Simulation summary

- gallium-I(010) surface, 11.6 Å film: r²SCAN+D3(BJ) work function 4.56 eV [experimental value: Ga (Cmce): work function 4.32 eV (polycrystal, photoelectric effect)]
- rutile chromium dioxide(100) surface, 6.6 Å film: PBEsol density of states within about 0.2 eV of the Fermi level 0.411 states/eV per atom, spin polarisation near the Fermi level 99.79 %, largest spin moment on one atom 2.236 μB
- Pb5Sb(10-10) surface in R32, rhombohedral, 3.4 Å film: PBEsol work function 3.98 eV
- B2AlAsSb2(11-20) surface in P3m1, trigonal, 3.8 Å film: PBEsol calculated band gap 1.03 eV
- zinc blende gallium antimonide(110) surface, 17.3 Å film: MACE-MPA-0 (machine-learned potential) surface energy 0.43 J/m²
- ThOs2Si2 in I4/mmm, tetragonal: rVV10 density of states within about 0.4 eV of the Fermi level 0.483 states/eV per atom
- CsKPtCl3Br3 in R3m, (11-20) surface, 3.7 Å film: PBE ionization potential 6.50 eV
- MoPI in P6_3mc, hexagonal, ultrathin sheet, 3 layers: PBE+D3(BJ) (remark: doubtful) work function 5.20 eV